{"compound": "InLiTeSe", "space_group": "Cc", "method": "r2SCAN+rVV10", "splitting of the top two valence bands [eV]": 0.15}
{"compound": "monoclinic MgBa2Si2O7", "method": "r2SCAN", "splitting of the top two valence bands [eV]": 0.00}
{"compound": "KCeGaS4", "space_group": "P21/m", "method": "r2SCAN+rVV10", "splitting of the top two valence bands [eV]": 0.48}
{"compound": "Pa2SeCl8", "space_group": "C2/m", "method": "r2SCAN+rVV10", "splitting of the top two valence bands [eV]": 0.19}
{"compound": "AlPS4", "space_group": "P-1", "method": "r2SCAN+rVV10", "splitting of the top two valence bands [eV]": 0.06}
{"compound": "InNaS2", "space_group": "R-3m", "method": "r2SCAN", "splitting of the top two valence bands [eV]": 0.00}
{"compound": "TaAsO4", "space_group": "Pnna", "method": "r2SCAN", "splitting of the top two valence bands [eV]": 0.00}
{"compound": "C5H5CuN4", "space_group": "Pca21", "method": "r2SCAN+rVV10", "splitting of the top two valence bands [eV]": 0.00}
{"compound": "Pr2(HPO3)3·H2O", "space_group": "P21/c", "method": "r2SCAN", "splitting of the top two valence bands [eV]": 0.00}
{"compound": "AlLaO3", "space_group": "P-1", "method": "r2SCAN", "splitting of the top two valence bands [eV]": 0.00}
{"compound": "ErNd3Rb4O8", "space_group": "R-3m", "method": "r2SCAN", "splitting of the top two valence bands [eV]": 0.00}
{"compound": "C7H11N3O3", "space_group": "P-1", "method": "r2SCAN+rVV10", "splitting of the top two valence bands [eV]": 0.06}